First-principles data

r²SCAN+U gives VO2(M1) (P21/c) a density of 4.66 g/cm³ and an energy above competing phases of -17 meV/atom. Experiment gives it a density of 4.65 g/cm³ (specific gravity).